First-principles data

With RPBE//rev-vdW-DF2, we obtain for CH3I* -> CH3* + I* on RhSi(011) with the MnP structure, Si-terminated, in the b < a < c setting (remark: not checked against measurements) a reaction energy with each species adsorbed separately of -1.47 eV.
With optB88-vdW//rev-vdW-DF2, we obtain for COOH(ads) → CO2(ads) + H(ads) on NiAl(110) with mixed Al/Ni termination (remark: not checked against measurements) a reaction energy with each species adsorbed separately of -0.39 eV.
Calculations on the reaction Cl* + H* → HCl(g) (recombinative desorption) at the two atoms of one dimer (Si-Cl and Si-H) on otherwise adsorbate-free Si(001)-2×1 at +1.5% in-plane strain (surface supercell of 2.44 nm²) with rev-vdW-DF2//r²SCAN+rVV10 (remark: not checked against measurements) yield a reaction energy to the separated products of 2.68 eV, an energy of reaction to the adsorbed products (desorption not included) of 2.58 eV and a desorption energy E_des (gaseous product) of 0.10 eV.
Calculations on CH2OH* dissociation to CHOH* + H* at the (110) surface of tungsten with rev-vdW-DF2 (remark: not checked against measurements) yield a reaction energy with each species adsorbed separately of -0.32 eV.
With r²SCAN+rVV10//rev-vdW-DF2, we obtain for Al(N(CH3)2)(C2H5)* → Al(C2H5)* + N(CH3)2* on the Al-terminated γ-TiAl(110) surface (remark: this method puts whole depositions too far uphill; the slab's lower magnetic state isn't used) a reaction energy with each species adsorbed separately of 0.24 eV.
Calculations on the splitting of surface-bound Mo(NH2)Br3 into surface-bound Mo(NH2)Br2 and one bromine adatom on the (001) face of beta-Mo2N terminated by molybdenum and nitrogen with r²SCAN+rVV10//rev-vdW-DF2 (remark: this method puts whole depositions too far uphill; may include the slab's own magnetism) yield a reaction energy with each species adsorbed separately of 0.24 eV.
With optB88-vdW//r²SCAN+rVV10, we obtain for the reaction Mo(PhEt)2 → Mo(PhEt)* + PhEt (Mo(PhEt)2 = bis(ethylbenzene)molybdenum) on methylated a-SiO2 slab modeling SiOCH, bearing 2.8 Si-CH3 groups and 1.4 OH groups per nm² (supercell area of 1.45 nm²) (remark: not checked against measurements; one patch of a glass that a learned potential made; the slab may have a lower form) a reaction energy to the adsorbed products, relative to the separated reactants of 1.21 eV, a net reaction energy with reactants and products at infinite separation of 2.04 eV and a desorption energy E_des of the gas-phase product of 0.83 eV.
Calculations on HCN(ads) → CH(ads) + N(ads) on CoSi(100) with mixed Co/Si termination with r²SCAN+rVV10//rev-vdW-DF2 (remark: not checked against measurements; the energy of spin polarization is rev-vdW-DF2's; the slab's lower magnetic state isn't used) yield a reaction energy with each species adsorbed separately of -0.09 eV.
With RPBE//rev-vdW-DF2, we obtain for the surface reaction SiCl2(CH3)2_ads → SiCl2CH3_ads + CH3_ads over Ir(111) (remark: not checked against measurements) a reaction energy with each species adsorbed separately of -0.64 eV.
With ωB97M-V//r²SCAN+rVV10, we obtain for the etch step (*N)2(*NH)Si(NH2) + HCl(g) → (*N)(*NH)SiCl(NH2) + *NH (HCl breaking the Si-N back bond (to *N)) on β-Si3N4(0001) with 6.0 × 10^14 cm⁻² NH2 and 6.0 × 10^14 cm⁻² NH (cell area 1.50 nm²) (remark: not checked against measurements) an energy of reaction, separated reactants to product of 0.57 eV.
Calculations on the reaction [C4H9O3P]H* + Mo(NtBu)2(NMe2)2 → [C4H9O3P]Mo(NtBu)2(NMe2)* + HNMe2 (Mo(NtBu)2(NMe2)2 = bis(tert-butylimido)bis(dimethylamido)molybdenum) at a full inhibitor layer of butylphosphonic acid (bound by BuPO3H2 + OH* → PC4H10O3* + H2O; 5.4 per nm²), less one molecule per cell, on non-crystalline Al2O3 with 7.2 surface OH groups per square nanometer (supercell area of 1.11 nm²) with rev-vdW-DF2//r²SCAN+rVV10 (remark: not checked against measurements; a chelated product may be lower; one patch of a glass that a learned potential made; the reference layer relaxed to a lower form; the slab has a lower form) yield a reaction energy to the adsorbed products, relative to the separated reactants of -1.36 eV and a net reaction energy with reactants and products at infinite separation of -1.14 eV.
Calculations on the reaction OH* + PhPO3H2 → C6H6O3P* + H2O (PhPO3H2 = phenylphosphonic acid) on non-crystalline HfO2 with 6.7 surface OH groups per square nanometer (supercell area of 1.19 nm²) with HSE06-D3(BJ)//r²SCAN+rVV10 (remark: not checked against measurements; one patch of a glass that a learned potential made; other bonds change too) yield a net reaction energy with reactants and products at infinite separation of -0.32 eV and a desorption energy E_des of the gas-phase product of 2.11 eV.
With RPBE//rev-vdW-DF2, we obtain for acetylacetonate ligand transfer to the Al/Ir-terminated IrAl(110) surface (Al(C2H5)2(acac)* → Al(C2H5)2* + acac*) (acac: acetylacetonate) (remark: this method puts whole depositions too far uphill; a bond is so stretched that an adsorbate may be little more than its pieces) a reaction energy with each species adsorbed separately of 0.03 eV.
Calculations on the reaction RuOF4* + Si* → RuOF3* + SiF* on Ru(0001) with rev-vdW-DF2 (remark: this method puts whole depositions too far uphill) yield a reaction energy with each species adsorbed separately of -1.67 eV.
With rev-vdW-DF2, we obtain for the surface reaction Rh(CH2CHCH2)(CO)_ads → Rh(CH2CHCH2)_ads + CO_ads over Rh(111) (remark: this method puts whole depositions too far uphill) a reaction energy with each species adsorbed separately of 0.08 eV.
Calculations on the reaction (CH3)3CN* + O* → CH3C(CH2)(CH3)N* + OH* on Mo(110) with optB88-vdW//rev-vdW-DF2 (remark: not checked against measurements) yield a reaction energy with each species adsorbed separately of 0.96 eV.